Simulation summary

1. antiperovskite Sr3SnO (Pm-3m): HSE06 formation energy -1.58 eV per atom